Simulation summary

## Cu1 Ge1 Zr1 (Pnma), r2SCAN-optimized geometry with lattice parameters b < a < c
HSE06 + Boltzmann transport with a constant mean free path results
remark: the same calculation in r2SCAN missed its lab check
ordinary weak-field Hall coefficient at 295 K (negative if electron-like) (field along a): 3.21 ×10⁻¹⁰ m³/C
ordinary weak-field Hall coefficient at 295 K (negative if electron-like) (field along b): 4.12 ×10⁻¹⁰ m³/C
ordinary weak-field Hall coefficient at 295 K (negative if electron-like) (field along c): 0.916 ×10⁻¹⁰ m³/C
ordinary weak-field Hall coefficient at 295 K (negative if electron-like) (averaged over directions): 2.75 ×10⁻¹⁰ m³/C

## Sb3 Zn1 Zr5 (P6_3/mcm), after r2SCAN structural relaxation
HSE06 + Boltzmann transport with a constant relaxation time results
remark: the same calculation in r2SCAN missed its lab check on Hall coefficients for a constant mean free path
ordinary weak-field Hall coefficient at 295 K (negative if electron-like) (field along a): 11.8 ×10⁻¹⁰ m³/C
ordinary weak-field Hall coefficient at 295 K (negative if electron-like) (field along c): -25.0 ×10⁻¹⁰ m³/C
ordinary weak-field Hall coefficient at 295 K (negative if electron-like) (averaged over directions): -0.493 ×10⁻¹⁰ m³/C

## Ge2 Mg1 Y2 (P4/mbm), after r2SCAN structural relaxation
LAK + Boltzmann transport with a constant mean free path results
remark: the same calculation in r2SCAN missed its lab check
ordinary weak-field Hall coefficient at 295 K (negative if electron-like) (field along a): -2.99 ×10⁻¹⁰ m³/C
ordinary weak-field Hall coefficient at 295 K (negative if electron-like) (field along c): 18.2 ×10⁻¹⁰ m³/C
ordinary weak-field Hall coefficient at 295 K (negative if electron-like) (averaged over directions): 4.05 ×10⁻¹⁰ m³/C

## Ca1 Cu1 In2 (Cmcm), after r2SCAN structural relaxation, unit cell with a < c < b
PBEsol + Boltzmann transport with a constant relaxation time results
remark: the same calculation in r2SCAN missed its lab check on Hall coefficients for a constant mean free path
ordinary weak-field Hall coefficient at 295 K (negative if electron-like) (field along a): -1.72 ×10⁻¹⁰ m³/C
ordinary weak-field Hall coefficient at 295 K (negative if electron-like) (field along b): 4.73 ×10⁻¹⁰ m³/C
ordinary weak-field Hall coefficient at 295 K (negative if electron-like) (field along c): 4.31 ×10⁻¹⁰ m³/C
ordinary weak-field Hall coefficient at 295 K (negative if electron-like) (averaged over directions): 2.44 ×10⁻¹⁰ m³/C

## La5 Ru2 (C2/c), relaxed using the r2SCAN functional, b the shortest axis and a the longest
HSE06 + Boltzmann transport with a constant mean free path results
remark: the same calculation in r2SCAN missed its lab check
ordinary weak-field Hall coefficient at 295 K (negative if electron-like) (averaged over directions): -1.95 ×10⁻¹⁰ m³/C

## beta-brass (CuZn) (Pm-3m), after r2SCAN structural relaxation
PBEsol + Boltzmann transport with a constant mean free path results
remark: the same calculation in r2SCAN missed its lab check
ordinary weak-field Hall coefficient at 295 K (negative if electron-like): 0.432 ×10⁻¹⁰ m³/C

## Heusler Cu2TiIn (Fm-3m)
PBEsol + Boltzmann transport with electron-phonon scattering results
remark: the same calculation in r2SCAN missed its lab check on Hall coefficients for a constant mean free path
ordinary weak-field Hall coefficient at 295 K (negative if electron-like): -2.31 ×10⁻¹⁰ m³/C
phonon-limited Hall mobility at 295 K: 12 cm²/(V s)

## As1 Ir1 La1 (I4_1md), after r2SCAN structural relaxation
HSE06 + Boltzmann transport with a constant relaxation time results
remark: the same calculation in r2SCAN missed its lab check on Hall coefficients for a constant mean free path; a component's sign depends on the scattering that is assumed
ordinary weak-field Hall coefficient at 295 K (negative if electron-like) (field along a): 2.26 ×10⁻¹⁰ m³/C
ordinary weak-field Hall coefficient at 295 K (negative if electron-like) (field along c): -0.315 ×10⁻¹⁰ m³/C
ordinary weak-field Hall coefficient at 295 K (negative if electron-like) (averaged over directions): 1.40 ×10⁻¹⁰ m³/C

## Bi3 Rh1 (Pnma), r2SCAN-optimized geometry with lattice parameters b < a < c
r2SCAN with spin–orbit coupling + Boltzmann transport with a constant mean free path results
remark: the same calculation in r2SCAN missed its lab check; without dispersion, so weakly bound layers or chains may lie too far apart; the mean Hall coefficient's sign depends on the scattering that is assumed; so anisotropic that a polycrystal's value can lie far from the mean
ordinary weak-field Hall coefficient at 295 K (negative if electron-like) (field along a): -0.181 ×10⁻¹⁰ m³/C
ordinary weak-field Hall coefficient at 295 K (negative if electron-like) (field along b): 1.13 ×10⁻¹⁰ m³/C
ordinary weak-field Hall coefficient at 295 K (negative if electron-like) (field along c): 0.414 ×10⁻¹⁰ m³/C
ordinary weak-field Hall coefficient at 295 K (negative if electron-like) (averaged over directions): 0.455 ×10⁻¹⁰ m³/C

## Ba1 In4 Ir1 (Pmma), relaxed using the r2SCAN functional, b the shortest axis and a the longest
PBEsol + Boltzmann transport with a constant relaxation time results
remark: the same calculation in r2SCAN missed its lab check on Hall coefficients for a constant mean free path
ordinary weak-field Hall coefficient at 295 K (negative if electron-like) (field along a): 10.5 ×10⁻¹⁰ m³/C
ordinary weak-field Hall coefficient at 295 K (negative if electron-like) (field along b): 15.8 ×10⁻¹⁰ m³/C
ordinary weak-field Hall coefficient at 295 K (negative if electron-like) (field along c): 8.08 ×10⁻¹⁰ m³/C
ordinary weak-field Hall coefficient at 295 K (negative if electron-like) (averaged over directions): 11.5 ×10⁻¹⁰ m³/C

## Al1 Ni1 Y1 (P-62m), after r2SCAN structural relaxation
r2SCAN + Boltzmann transport with a constant mean free path results
remark: this method missed its lab check; a component's sign depends on the scattering that is assumed; the bands' parts of the mean Hall coefficient nearly cancel, so unequal scattering could change even its sign; so anisotropic that a polycrystal's value can lie far from the mean
ordinary weak-field Hall coefficient at 295 K (negative if electron-like) (field along a): 0.775 ×10⁻¹⁰ m³/C
ordinary weak-field Hall coefficient at 295 K (negative if electron-like) (field along c): -0.196 ×10⁻¹⁰ m³/C
ordinary weak-field Hall coefficient at 295 K (negative if electron-like) (averaged over directions): 0.451 ×10⁻¹⁰ m³/C

## AlB2-type TaB2 (P6/mmm), r2SCAN structure
PBEsol + Boltzmann transport with a constant mean free path results
remark: the same calculation in r2SCAN missed its lab check
ordinary weak-field Hall coefficient at 295 K (negative if electron-like) (field along a): -1.32 ×10⁻¹⁰ m³/C
ordinary weak-field Hall coefficient at 295 K (negative if electron-like) (field along c): -0.797 ×10⁻¹⁰ m³/C
ordinary weak-field Hall coefficient at 295 K (negative if electron-like) (averaged over directions): -1.14 ×10⁻¹⁰ m³/C

## C16 Zr2Rh, after r2SCAN structural relaxation
PBEsol + Boltzmann transport with a constant relaxation time results
remark: the same calculation in r2SCAN missed its lab check on Hall coefficients for a constant mean free path; the lattice has imaginary phonons at 295 K in one or more functionals
ordinary weak-field Hall coefficient at 295 K (negative if electron-like) (field along a): 1.48 ×10⁻¹⁰ m³/C
ordinary weak-field Hall coefficient at 295 K (negative if electron-like) (field along c): -3.81 ×10⁻¹⁰ m³/C
ordinary weak-field Hall coefficient at 295 K (negative if electron-like) (averaged over directions): -0.282 ×10⁻¹⁰ m³/C

## Au1 Ge1 La1 (P6_3mc), after r2SCAN structural relaxation
r2SCAN + Boltzmann transport with a constant relaxation time results
remark: this method missed its lab check on Hall coefficients for a constant mean free path; the mean Hall coefficient's sign depends on the scattering that is assumed; so anisotropic that a polycrystal's value can lie far from the mean
ordinary weak-field Hall coefficient at 295 K (negative if electron-like) (field along a): 71.7 ×10⁻¹⁰ m³/C
ordinary weak-field Hall coefficient at 295 K (negative if electron-like) (field along c): 98.7 ×10⁻¹⁰ m³/C
ordinary weak-field Hall coefficient at 295 K (negative if electron-like) (averaged over directions): 80.7 ×10⁻¹⁰ m³/C

## Bi5 K6 Zn1 (Pmmn), after r2SCAN structural relaxation, unit cell with a < c < b
HSE06 + Boltzmann transport with a constant relaxation time results
remark: the same calculation in r2SCAN missed its lab check on Hall coefficients for a constant mean free path; without dispersion, so weakly bound layers or chains may lie too far apart; its Fermi surface is small, so slight doping could change this greatly; the mean Hall coefficient's sign depends on the scattering that is assumed; so anisotropic that a polycrystal's value can lie far from the mean; numerically unsure, as it hardly conducts in one direction
ordinary weak-field Hall coefficient at 295 K (negative if electron-like) (field along a): -674 ×10⁻¹⁰ m³/C
ordinary weak-field Hall coefficient at 295 K (negative if electron-like) (field along b): -37.1 ×10⁻¹⁰ m³/C
ordinary weak-field Hall coefficient at 295 K (negative if electron-like) (field along c): -9.21 ×10⁻¹⁰ m³/C
ordinary weak-field Hall coefficient at 295 K (negative if electron-like) (averaged over directions): -240 ×10⁻¹⁰ m³/C

## Rh3 W1 (P6_3/mmc), after r2SCAN structural relaxation
PBEsol + Boltzmann transport with a constant relaxation time results
remark: the same calculation in r2SCAN missed its lab check on Hall coefficients for a constant mean free path
ordinary weak-field Hall coefficient at 295 K (negative if electron-like) (field along a): 3.40 ×10⁻¹⁰ m³/C
ordinary weak-field Hall coefficient at 295 K (negative if electron-like) (field along c): 8.47 ×10⁻¹⁰ m³/C
ordinary weak-field Hall coefficient at 295 K (negative if electron-like) (averaged over directions): 5.09 ×10⁻¹⁰ m³/C